LiVSe2 in R-3m
functional: PBEsol
volume: 17.8 Å3/atom

cubic perovskite RbMgF₃ in Pm3̄m, no. 221
functional: PBE
remark: without LO-TO splitting
maximum zone-center phonon frequency (no LO-TO splitting): 366 cm^-1

B₂AsSb in P3m1, no. 156, -2.4% biaxial strain in the (0001) plane
functional: PW91
minimum optical phonon frequency ω_min at the Γ point (imaginary modes negative): 106.9 cm^-1

titanium tantalum oxide (TiTaO₄) in Cmmm, no. 65
functional: PBE
magnetic moment: 0.12 μB/atom

IrNi3Si4 in Pm, +1.5% biaxial strain in the (010) plane, other dimensions held
functional: PBEsol
density of states N(E) averaged over approximately E_F ± 0.2 eV: 0.275 states/eV per atom
strain energy: 6.844 meV per atom
average in-plane stress (σ_xx + σ_yy)/2 (tensile > 0): 5.738 GPa

Si₃P₄ in P6₃/m, no. 176
functional: MACE-MPA-0+D3(BJ) (machine-learned potential)
volume: 20.5 Å3/atom

calcium mercury chloride (CaHgCl₄), 2D sheet
functional: PBE+D3(BJ)
ionization potential: 7.91 eV

ordered Na₀.₂₅Li₁.₇₅O in Cm, no. 8
functional: rev-vdW-DF2
volume: 9.1 Å3/atom